DFT results

As4Ni5S2 [P-3m1, no. 164] by DFT-r2SCAN → shear modulus 34 GPa, Young's modulus 89 GPa
O4PbV [Pnnm, no. 58] by r²SCAN+U → net magnetic moment 0.00 μB/atom
wadeite-type O9Rb2Si3Ti(10-10) surface, slab: large by the study of adsorption in HSE06+D4 (starting from r²SCAN's structures) → adsorption energy of O by HSE06+D4 3.78 eV, adsorption energy of H2O by HSE06+D4 -0.76 eV, adsorption energy of O less that of H2O by HSE06+D4 4.54 eV
ErMgAu [P-62m], (20-21) surface by DFT-r2SCAN → surface energy 1.17 J/m2
BLi2NaO3 [Pmmn, no. 59] by DFT-r2SCAN → formation energy -2.31 eV/atom
AlFe6Ge(113) surface [P4/mmm, no. 123] by DFT-r2SCAN → work function 4.52 eV
In5Ni3Rb3 [P-6m2, no. 187] by r²SCAN+rVV10 → mean surface energy of the equilibrium shape 0.22 J/m², share of the equilibrium shape on its main form of face 68 %, flatness of the equilibrium shape 5.03, elongation of the equilibrium shape 1, formation energy of a 5 nm particle -0.080 eV per atom
GaScTe3 [R3m, no. 160] by r²SCAN+rVV10 → formation energy -0.89 eV/atom